crystal & space group & case & theory & remark & result \\
\hline
Ta2V3Mo & R-3m & - & OFR2 & - & electronic density of states near the Fermi level (within about 0.2 eV) 0.563 states/eV per atom \\
SnCd$_2$Te$_3$ & Pmn2$_1$, No. 31 & - & DFT (PBEsol) & doubtful & m$_h$* (harmonic average over directions) 0.395 m_0 \\
WInO$_4$ & Cmmm, No. 65 & (001)-plane biaxial strain: +1% & DFT (PBEsol) & - & atomic volume 12.2 Å³/atom \\
Nb2Se3 & P21/m & - & HLE17 & - & electronic density of states near the Fermi level (within about 0.2 eV) 0.461 states/eV per atom \\